{"compound": "LiSiBO₄", "space_group": "I4̄, no. 82", "method": "HSE", "computed min. direct gap [eV]": 9.10}
{"compound": "BiHo₃S₆", "space_group": "Ia3̄, no. 206", "method": "HSE", "remark": "4f levels left out", "computed min. direct gap [eV]": 2.65}